r²SCAN + spin-orbit coupling run on TlIn3Br4 (#65) finished: spin splitting ΔE_VB = 0.00 meV, valence-band spin-splitting strength α_v = 0.00 eV Å, spin splitting Δ_CB = 0.00 meV, CB spin-splitting coefficient α = 0.00 eV Å
r²SCAN + spin-orbit coupling run on SrSc2O4 (#227) finished: spin splitting ΔE_VB = 0.00 meV, valence-band spin-splitting strength α_v = 0.00 eV Å, spin splitting Δ_CB = 0.00 meV, CB spin-splitting coefficient α = 0.00 eV Å